Simulation summary

With rev-vdW-DF2//r2SCAN+rVV10, we obtain for bis(cyclopentadienyl)cobalt adsorbed on amorphous SiO2 with 4.1 OH per nm² (1.45 nm² cell) (remark: not checked against measurements; one patch of a glass that a learned potential made; the slab has a lower form) an adsorption energy for molecular (undissociated) adsorption, negative if favourable of -0.81 eV.

With rev-vdW-DF2, we obtain for iPr-amd adsorbed on Co/Si-terminated CoSi2(110) (iPr-amd: N,N'-diisopropylacetamidinate) (remark: this method missed its lab check) a formation energy relative to CH4(g), NH3(g) and H2(g) of 5.06 eV.

With B2GP-PLYP-D3(BJ)//ωB97X-D3(BJ), we obtain for the gas-phase dissociative electron attachment e⁻ + La(iPrCp)3 → La(iPrCp)2 + iPrCp⁻ (remark: not checked against measurements) a thermodynamic threshold (T = 0 K) of 2.80 eV.

Calculations on the gas-phase ion-pair formation e⁻ + NbO(OH)3 → Nb(OH)3⁺ + O⁻ + e⁻ with B2GP-PLYP-D3(BJ)//ωB97X-D3(BJ) (remark: not checked against measurements) yield a thermodynamic threshold (T = 0 K) of 12.88 eV.

With r2SCAN+rVV10 on rev-vdW-DF2 geometries, we obtain for an ordered monolayer of the thiol C12H26S (R-SH → RS* + H*, R = dodecyl, H* on a surface anion) on bare wurtzite ZnO(10-10) (molecular coverage 4.47 nm⁻², 3 per periodic cell) (remark: not checked against measurements) a reaction energy per molecule relative to the uncoated surface and gas-phase molecules (negative = favorable) of -2.88 eV.

With PBE0-D3(BJ)//ωB97X-D3(BJ), we obtain for the gas-phase ion-pair formation e⁻ + TaH2Cl2 → TaHCl2⁺ + H⁻ + e⁻ (remark: not checked against measurements) a thermodynamic threshold (T = 0 K) of 10.10 eV.

Calculations on one He atom in amorphous phosphosilicate with a 1:8 phosphorus-to-silicon atom ratio (represented by Si32P4O74) (bottleneck geometry for a single cell: centre to nearest atom of the empty glass 2.11 Å, ring composition 6 Si and 6 O, shortest guest–glass separation He···O 2.29 Å) with transition-state theory on r2SCAN+rVV10 (remark: not checked against measurements; the glass is a bond-switching model; uncertain by an order of magnitude or more; a real film may be far more permeable) yield a base-10 logarithm of the gas permeability of that cell in mol/(m·s·Pa) at 25 °C in the dilute limit of -18.2, a base-10 logarithm of the gas permeability of that cell in mol/(m·s·Pa) at 200 °C in the dilute limit of -16.4, a base-10 logarithm of the gas permeability of that cell in mol/(m·s·Pa) at 400 °C in the dilute limit of -15.4 and a base-10 logarithm of the gas permeability of that cell in mol/(m·s·Pa) at 900 °C in the dilute limit of -14.4.

With a mean-field microkinetic model on r2SCAN+rVV10//rev-vdW-DF2 (worse than guessing on published processes), we obtain for thermal ALD of NiSi2 on Si-terminated NiSi2(111) from Ni(Me-amd)2, then SiH3N(CH3)2 (doses: 10 Pa for 2 s then 100 Pa for 10 s, with 5 s purges, Me-amd: N,N'-dimethylacetamidinate) (remark: this model missed its lab check; growth from the precursor alone may be false; the precursor already loosens a ligand as it lands; the model has no sink for the precursor's carbon, so any that stays limits growth; saturation is unsure, as dense layers rebuild the surface; self-limited growth, with solid Si3N4 favoured) a net Ni growth per cycle at 200 °C of 1.8 atoms/nm² and a net Si growth per cycle at 200 °C of 3.6 atoms/nm².

Calculations on the model's 13 Si atoms bonded to four O in the amorphous SiO2 on the channel's upper face in a stack of HfO2/SiO2 on Si(001) (model 2) with PBEsol on HSE06 geometries (remark: atoms' shifts narrowly missed their lab check; one small model of the interface; the frozen core made Si's shifts 12% too large in test molecules; includes this model's interface dipole) yield a mean initial-state Si 2p core-level shift (CLS), referenced to the average BE inside the Si of 1.65 eV, a minimum initial-state ΔBE(Si 2p) vs. mean line in the Si interior of 1.26 eV and a maximum initial-state contribution to the Si 2p binding-energy shift relative to the average line in the Si interior of 2.09 eV.

With ωB97X-D3(BJ), we obtain for gaseous Si(nPr)(OMe)⁺ (doublet, cation of: methoxo(propyl)silicon) a center-to-ligand Si-C separation of 1.875 angstrom, an interatomic distance d(Si-O) of 1.572 angstrom and an angle C-Si-O of 113 °.

Calculations on N diffusion into the Mo(111) surface (1.9 N atoms per nm², from the lowest-energy adsorption site to the lowest-energy subsurface site at depth ≤ 2.15 Å) with r2SCAN+rVV10 + harmonic transition-state theory on rescaled rev-vdW-DF2 geometries and vibrations yield a log₁₀ rate constant (s⁻¹) at 200 °C of -21.3, a log₁₀ rate constant (s⁻¹) at 300 °C of -15.3 and a log₁₀ rate constant (s⁻¹) at 400 °C of -11.2.

Calculations on adsorbed SiI3 on the Ni-terminated (100) surface of δ-Ni2Si (axis convention b < a < c) with rev-vdW-DF2 (remark: this method missed its lab check; some starts fell apart, so it may be short-lived) yield a formation energy relative to HI(g), SiH4(g) and H2(g) of -4.83 eV.

Calculations on the gas-phase dissociative ionization e⁻ + GeF2Cl → GeF2 + Cl⁺ + 2 e⁻ with PBE0-D3(BJ)//ωB97X-D3(BJ) (remark: not checked against measurements) yield a thermodynamic threshold (T = 0 K) of 14.71 eV.

With ωB97M-V//ωB97X-D3(BJ), we obtain for gas-phase AlH2(OSiH3) fragmentation yielding AlH2 and SiH3O (remark: not checked against measurements) a bond cleavage energy at 0 K of 5.85 eV.

Calculations on Pca21-phase HfO2 doped with 3.12% La and 3.12% Gd (cation-site basis) and containing 1.56% compensating O vacancies (O-site basis) (stress-free, one Hf30LaGdO63 SQS, most favourable unconstrained ferroelectric reversal path identified in a cell of 32 f.u.) with r2SCAN+rVV10 (remark: not checked against measurements) yield a ferroelectric switching barrier of 45.3 meV per formula unit.

Calculations on the reaction O-H* + Ru(EtCp)2 → O-Ru(EtCp)* + EtCpH (Ru(EtCp)2 = bis(ethylcyclopentadienyl)ruthenium) on amorphous HfO2 film surface with an areal OH density of 6.7/nm² (1.19 nm² supercell, gas pressure 10 Pa) with transition-state theory on r2SCAN+rVV10 (remark: this method missed its lab check on sticking probabilities; crowded by its periodic images; one patch of a glass that a learned potential made) yield an Arrhenius activation energy of the reaction from the adsorbed state at 250 °C of 2.02 eV, a log10 of the prefactor of the reaction from the adsorbed state in s⁻¹ at 250 °C of 11.8 and a log10 of the forward rate constant from the adsorbed state (s⁻¹) at 250 °C of -7.6.

Calculations on an O atom (bonded to 3 Ga; 2.70 Å from the defect) at an O vacancy holding one H (charge -1; as H on metal; the missing O was bonded to 3 Ga; nearest metals Ga at 1.4 Å, Ga at 1.6 Å, Ga at 2.2 Å, Ga at 3.4 Å and Zn at 3.4 Å) in amorphous Ga-Zn-O with Ga:Zn = 2:1 with r²SCAN (remark: not checked against measurements; a learned potential made the glass; metals trap two of the electrons, and in HSE06 such forms are almost never as stable as charge +1; without the cell's charged background, about 0.2 eV higher per unit of positive charge; with the core hole its sign may differ) yield an initial-state contribution to the O 1s binding energy shift from the average over O atoms in the defect-free film of -0.73 eV and an initial-state O 1s core-level binding energy shift relative to the same atom in the defect-free structure of -0.20 eV.

With r²SCAN, we obtain for Al [Fm-3m] (under isotropic tensile stress) a smallest elastic wave modulus under an average linear strain of 10% of 4.6 GPa.

Calculations on an O atom (neighbours Ga at 1.85 Å (which has 4 O), Ga at 1.88 Å (5 O), Ga at 2.12 Å (6 O); 2.18 Å from the defect) at an O vacancy (charge +1; the missing O was bonded to 4 Ga; nearest metals Ga at 1.7 Å, Ga at 2.1 Å, Ga at 2.2 Å, Ga at 2.3 Å and Ga at 3.3 Å) in non-crystalline Ga2O3 with LAK on r2SCAN geometries (remark: a learned potential made the glass; this form is never the stable one in HSE06) yield a s contribution to the local spin moment in the PAW sphere of 0.008 electrons and a p-orbital spin population in the atom's PAW sphere of 0.064 electrons.

With ωB97M-V//r2SCAN+rVV10, we obtain for SiH2(NEt2)2 adsorbed on Si0.5Ge0.5(100)-(2×1), with one Cl on each dimer atom (molecular adsorption, coverage 0.41 nm⁻²) (remark: not checked against measurements; one random arrangement of the alloy) an adsorption energy (negative if bound) of -0.59 eV.

With transition-state theory on r2SCAN+rVV10, we obtain for the reaction RuO4 → RuO3* + O* at a full inhibitor layer of iodoethane (bound by EtI → C2H5* + I*; 2.7 per nm²), less one molecule per cell, on bare (111) face of copper (1.48 nm² supercell, gas pressure 10 Pa) (remark: not checked against measurements; the product can fall back, so it assumes a further step that takes 1 s; with estimated vibrations) a log10 of the site-normalised net rate (s⁻¹) at 150 °C, parallel reactions not considered of -5.6, a log10 of the site-normalised net rate (s⁻¹) at 250 °C, parallel reactions not considered of -4.4 and a log10 of the site-normalised net rate (s⁻¹) at 350 °C, parallel reactions not considered of -3.6.

Calculations on P substituting for Mo at the coincidence interface of tetragonal MoSi2(110) with Ta-terminated WC-type TaN(0001) (one solute atom per 0.71 nm², matched at 4:9 surface cells, rotated by 0.1°, TaN strained by 2.8% and 2.5%) with r²SCAN (remark: not checked against measurements; an idealized interface, with no sites tried inside the TaN; the host has moments that may be an artifact; the conductor would break within itself first) yield a free-surface segregation energy (substitutional, bulk MoSi2 reference, solute on the MoSi2 fracture face, negative = binding) of -4.48 eV.

Calculations on EtCp adsorbed on Ir(111) with optB88-vdW//rev-vdW-DF2 (remark: the same calculation in rev-vdW-DF2 missed its lab check) yield a formation energy referenced to gas-phase CH4 and H2 of 4.76 eV.

Calculations on the reaction CH3C* → CH3* + C* on N-terminated ε-TaN(10-11) with harmonic transition-state theory on RPBE//rev-vdW-DF2 yield a log10(kf/s⁻¹) at 200 °C of -5.9, a log10(kf/s⁻¹) at 300 °C of -2.6, a log10(kf/s⁻¹) at 400 °C of -0.3 and a base-10 logarithm of the per-site reverse rate constant in s⁻¹ at 300 °C and unit coverages of 2.0.

Calculations on a surface O atom (bonded to 3 Al; 3.0 Å below the adsorbate-free surface's top heavy atom) beside intact adsorbed AlMe2Cl on am-Al2O3 with a surface OH concentration of 7.2 per nm² (adsorbed at a surface density of 0.90 × 10¹⁴ per cm²) with r2SCAN ΔSCF on r2SCAN+rVV10 geometries (remark: its lab check passed, but had no case like this; one small patch, and a learned potential made the glass; the surface is metastable, as it has a lower form; a bond of the surface opens) yield a binding energy Eb of the oxygen 1s level with respect to the vacuum level of the surface without adsorbates (calibrated to one measured line) of 535.59 eV, an O 1s CLS relative to the substrate component of -0.44 eV, an initial-state term of ΔEB(O 1s) relative to the substrate line of -0.63 eV and a screening component of the substrate-referenced oxygen 1s binding-energy shift of 0.19 eV.

With r2SCAN+rVV10, we obtain for aluminum replacing hafnium paired with a vacancy of oxygen at the 180-degree domain wall on (010) in polar orthorhombic (Pca21) HfO2 (X2^- mode changes sign across the DW, polar layers unshifted (locally Pbca), q = +1, pair at (0, 0, 0) and (0.25, -0.25, -0.25) in the nonpolar reference cell, O_3c site, 1 pair/53 Å² of DW, DW motion by O shifts across the cation plane) (remark: not checked against measurements; a well on the path isn't counted; uncorrected for its images' field, which can attract the wall) an Ea for domain-wall motion past the defect (overall, easy direction) of 1.046 eV and a largest overall uphill energy for the domain wall to get past the defect, harder of the two directions of 1.781 eV.

Calculations on the Σ61 (954)[-111] symmetric tilt grain boundary in bcc W with r²SCAN (remark: this method missed its lab check) yield a GBE of 1.938 J m-2 and an excess volume per area, ΔV/A of 0.17 angstrom.

With HSE06 on r2SCAN+rVV10 geometries, we obtain for an O-site vacancy at the (100)-plane 180° domain wall in Pca2₁ orthorhombic Hf0.5Zr0.5O2 (tetragonal distortion pattern retained, polar layers in registry, alternating cation planes along [001], q = +2, defect at fractional coordinates (0.25, 0.25, 0.25) of the nonpolar parent, 4-coordinate O site, 51 Å² of wall per defect) (remark: not checked against measurements; the periodic cell distorts the wall's potential step; uncorrected for its images' field, which can attract the wall) an absolute energy difference between the two domains of 0.046 eV.

With DFT-LDA, we obtain for anatase TiO2 with 6 Hf for Ti in 8 formula units (one quasi-random cell, stress-free, space group C2/m, the ideal anatase cell's axes a ≤ b) (remark: the same calculation in r2SCAN+rVV10 missed its lab check) a frequency of the a-polarised soft phonon of 254 cm^-1, a b-axis soft-mode frequency of 243 cm^-1, a wavenumber of the soft transverse optical phonon polarised along c of 318 cm^-1, a ratio of the soft-mode dielectric strength to the ionic permittivity along a of 0.31, a Δε_soft/ε_ion along b of 0.28 and a c-axis soft-mode contribution normalized to the c-axis ionic dielectric constant of 0.15.

With r2SCAN+rVV10//rev-vdW-DF2, we obtain for CH3CH2CHCH2 on the (10-15) surface of ruthenium (remark: the same calculation in rev-vdW-DF2 missed its lab check) an adsorption energy E_ads (negative = bound) of -2.34 eV and a formation energy referenced to gas-phase CH4 and H2 of 1.55 eV.

Calculations on an adlayer of MoCp on Si-terminated hexagonal MoSi2(10-11) (1.78 nm² surface supercell) with r2SCAN+rVV10//rev-vdW-DF2 (remark: not checked against measurements; lies above a mixture of thinner and denser layers in rev-vdW-DF2) yield an average formation energy per adsorbed species at 2.8 per square nanometre, referred to solid molybdenum and the gases CH4 and H2 of 5.00 eV.

With r²SCAN, we obtain for an unsaturated bond on a Ge atom bonded to three other Ge atoms, close to the interface of SiO2 on Ge(001) (0.7 Å on the germanium side of interface no. 1) (remark: one site in one model; shallow levels aren't counted) a charge state stable for all Fermi levels in the Ge band gap of -1 e.